Simulation summary

Crystal	Case	Theory	Remark	ΔE_B(O 1s, initial state) with respect to the pristine-film O average [eV]	Initial-state ΔBE(O 1s) vs. the same atom without the defect [eV]
amorphous InGaZnO4	O atom (bonded to 1 In, 2 Ga and 1 Zn; 3.60 Å from the defect) at interstitial H (charge +1; as a hydroxyl; nearest metals Ga at 2.5 Å, Zn at 2.5 Å, Zn at 2.7 Å, Ga at 2.7 Å and Ga at 2.8 Å)	DFT-r2SCAN	not checked against measurements; a learned potential made the glass; includes a lasting rearrangement of the glass; without the cell's charged background, about 0.2 eV higher per unit of positive charge; with the core hole its sign may differ	0.47	0.14